According to HSE, a neutral O vacancy in a sheet of LaOAt (24-atom cell) has a conduction band minimum below the vacuum level of 2.33 eV. At the r²SCAN level, the (010) surface of AgIn2Te3I in Cm (8.9 Å film) shows a conduction band minimum below the vacuum level of 3.94 eV. At the WC level, a (112̄0)-oriented surface of barium nitride hydride in P3̄m1 (7.7 Å thick film) shows a conduction band minimum below the vacuum level of 0.94 eV. According to HISS+SOC, an atomically thin sheet of WSTe has a conduction band minimum below the vacuum level of 3.61 eV. At the r²SCAN level, a (001)-oriented surface of ScSeS in C2/m (20.2 Å thick film) shows a conduction band minimum below the vacuum level of 4.50 eV. According to mTASK, a (110)-oriented surface of AuGaTe₃ in P1̄ (13.3 Å thick film) has a conduction band minimum below the vacuum level of 5.03 eV. According to GGA-PBEsol, a (010)-oriented surface of BiAlTe₃ in P2₁/m (12.4 Å thick film) has a conduction band minimum below the vacuum level of 4.17 eV. According to HSE, a (010)-oriented surface of lanthanum indate in P2₁/m (6.1 Å thick film) has a conduction band minimum below the vacuum level of 2.12 eV. At the r²SCAN+rVV10 level, a (001)-oriented surface of MgMnF₄ in C2/c (7.3 Å thick film) shows a conduction band minimum below the vacuum level of 3.01 eV. At the DFT-LDA level, a sheet of AsP3 in Pm (3 layers) (remark: doubtful) shows a conduction band minimum below the vacuum level of 4.22 eV. According to TM, a (311) film of Li2O (about 14 Å thick) (remark: doubtful) has a conduction band minimum below the vacuum level of 3.38 eV. At the GGA-PBEsol level, a (100)-oriented surface of ScInCrF₆ in C2 (11.6 Å thick film) shows a conduction band minimum below the vacuum level of 3.35 eV. At the HSE level, the (11-20) surface of BaZnGe in P63/mmc (4.4 Å film) (remark: doubtful: this k-mesh is coarse for a metal) shows a conduction band minimum below the vacuum level of 2.06 eV. At the DFT-LDA level, a (112̄0)-oriented surface of HgAsP in R3m (10.2 Å thick film) shows a conduction band minimum below the vacuum level of 4.62 eV. At the HSEsol level, a (112̄0)-oriented surface of Sr₂ScBiO₆ in R3̄ (8.7 Å thick film) shows a conduction band minimum below the vacuum level of 4.18 eV. According to TASK, an atomically thin sheet of ordered In₀.₅Ga₀.₅Se₀.₅Te₀.₅ in P3m1 (3-layer) (remark: doubtful) has a conduction band minimum below the vacuum level of 4.63 eV. At the r²SCAN+D3(BJ)-ATM level, a (100)-oriented surface of ordered Mg₀.₂Hg₀.₈S₀.₂Te₀.₈ in I4̄m2 (9.1 Å thick film) shows a conduction band minimum below the vacuum level of 4.45 eV. At the N12-SX level, a (010)-oriented surface of SrGaTaO₅ in C2/c (9.2 Å thick film) shows a conduction band minimum below the vacuum level of 3.58 eV. According to HSE, the (010) surface of MgZn2Se2Te in Cm (8.3 Å film) has a conduction band minimum below the vacuum level of 3.23 eV. According to HSE, a (001)-oriented surface of Sr₂SnS₃ in C2/c (11.9 Å thick film) has a conduction band minimum below the vacuum level of 1.38 eV. According to mBEEF, a (101̄0)-oriented surface of AlSnO₃ in P3̄1m (8.6 Å thick film) has a conduction band minimum below the vacuum level of 4.97 eV. According to DFT-LDA, a (001)-oriented surface of low-temperature orthorhombic sodium cyanide in Pmmn (4.9 Å thick film) has a conduction band minimum below the vacuum level of 2.27 eV. At the HISS level, an atomically thin sheet of PdN₂O₆ in P2₁/c (1-layer) shows a conduction band minimum below the vacuum level of 4.34 eV. At the optB88-vdW level, the (11-20) surface of HgGe2S2 in R-3m (5.4 Å film) shows a conduction band minimum below the vacuum level of 4.08 eV. At the vdW-DF2 level, a (112̄0)-oriented surface of Ga₃BN₃P in P3m1 (6.4 Å thick film) shows a conduction band minimum below the vacuum level of 4.53 eV. At the rev-vdW-DF2 level, an atomically thin sheet of ordered GeS₀.₅Se₀.₅ in P2₁/c (1-layer) shows a conduction band minimum below the vacuum level of 3.50 eV. At the HSE level, a (112̄0)-oriented surface of ordered Rb₀.₅K₀.₅ZnP in P3̄m1 (10.1 Å thick film) shows a conduction band minimum below the vacuum level of 2.21 eV. According to vdW-DF-cx, a (010) film of K2NaGaAs2 (about 7 Å thick) has a conduction band minimum below the vacuum level of 0.67 eV. At the r²SCAN+SOC level, a (100)-oriented surface of orthorhombic perovskite zinc metagermanate (10.1 Å thick film) shows a conduction band minimum below the vacuum level of 4.65 eV. According to HSE, the (110) surface of HfNiGe in F-43m (12.3 Å film) has a conduction band minimum below the vacuum level of 3.81 eV. At the HSE level, an atomically thin sheet of InGa₅Te₃Se₃ (remark: doubtful) shows a conduction band minimum below the vacuum level of 3.36 eV. At the vdW-DF-cx level, the (100) surface of YTaO4 in I41md (10.4 Å film) shows a conduction band minimum below the vacuum level of 3.68 eV.